Computed values

Task: estimate the PBEsol+DMFT result for Pd3In in Pm-3m.
Answer: max. long-lived d moment (PM state) 0.032 μB, max. instantaneous d moment 0.672 μB and m*/m_band 1.053

Q: What does LDA give for Ti₅Ru₃(110) surface in P4/mmm, No. 123 (6.5 Å film) (remark: doubtful: it includes the strain energy of another functional's geometry)?
A: The surface energy per unit area is 2.71 J/m².

Q: What does PBEsol give for the (10-10) surface of Sc2Co3Ga in P63/mmc (4.3 Å film)?
A: The electronic DOS in a window of about ±0.2 eV centered on the Fermi energy is 1.270 states/eV per atom, the spin polarisation near the Fermi level is -63.32 % and the largest atomic spin magnetic moment is 1.258 μB.

Q: What does r2SCAN give for MgTmSn in I4/mmm, No. 139?
A: The formation enthalpy is -0.58 eV atom⁻¹.

Q: What does r2SCAN give for a (010)-oriented film of TiRh₂ (about 8 Å thick, with Ir for the outermost Rh)?
A: The electronic DOS in a window of about ±0.2 eV centered on the Fermi energy is 0.815 states/eV per atom.

Q: What does PBEsol give for ordered Cd₀.₂Mg₀.₄Zn₀.₄O in C2, No. 5?
A: The volume per atom is 12.6 Å³ per atom.

Q: What does MACE-MPA-0 (machine-learned potential) give for a neutral titanium-on-vanadium antisite defect (site 2 of 2) in Ti₂V₂CrC₅ in R3m, No. 160 (40-atom cell, from the pure elements)?
A: The E_f is -1.00 eV.

Task: estimate the PBEsol result for substitutional zirconium on the scandium site in YSc₂N₃ in P3̄m1, No. 164 (1 in 8).
Answer: electronic DOS in a window of about ±0.4 eV centered on the Fermi energy 0.090 states/eV per atom

Q: What does PBEsol give for substitutional platinum on the nickel site (next to 8 Ni and 4 Si) in VNi₆Si in P4/mmm, No. 123 (4.17% Pt) (remark: doubtful: the average over energy may be far from the value at the Fermi level itself, and can even change the other way)?
A: The electronic DOS in a window of about ±0.4 eV centered on the Fermi energy is 0.835 states/eV per atom.

Q: What does r2SCAN give for AgHS(110) surface in Ama2, No. 40 (10.8 Å film)?
A: The IP is 5.52 eV.

Task: estimate the r2SCAN result for the (11-20) surface of ScHfP2 in R-3m (12.9 Å film).
Answer: WF 3.85 eV

Task: estimate the r2SCAN+D3(BJ) result for Zn substituting for Ti in 1T-TiTe2 in P-3m1 (1 in 9).
Answer: electronic DOS in a window of about ±0.4 eV centered on the Fermi energy 0.433 states/eV per atom